LiTlCdSe3 (No. 8) was studied in r2SCAN+rVV10, where its heat of formation equals -0.72 eV atom⁻¹. Mg5Au4Al4 (No. 87) was studied in DFT-r2SCAN, where its heat of formation equals -0.43 eV atom⁻¹. LiThPt2Ga2 (P-3m1) was studied in DFT-r2SCAN, where its heat of formation equals -0.98 eV atom⁻¹. Within r2SCAN+rVV10, (H3O)2UF6 (No. 12) is found to have a heat of formation of -2.19 eV atom⁻¹. Within r2SCAN+U, Co3OF5 (No. 4) is found to have a heat of formation of -2.09 eV atom⁻¹. Ru2Sn3 (Pcca) was studied in DFT-r2SCAN, where its heat of formation equals -0.15 eV atom⁻¹. ZrTaMnRu (P4mm) was studied in DFT-r2SCAN, where its heat of formation equals -0.33 eV atom⁻¹. Within r2SCAN+rVV10, Na2InPuBr6 (No. 146) is found to have a heat of formation of -1.60 eV atom⁻¹. Within DFT-r2SCAN, Nb2MoSi2 (No. 127) is found to have a heat of formation of -0.59 eV atom⁻¹. Zr2NiGeSi (No. 12) was studied in DFT-r2SCAN, where its heat of formation equals -0.89 eV atom⁻¹. Zn3Ga5 (R-3m) was studied in DFT-r2SCAN, where its heat of formation equals 0.09 eV atom⁻¹. Dy3O4Br (No. 63) was studied in DFT-r2SCAN, where its heat of formation equals -3.67 eV atom⁻¹.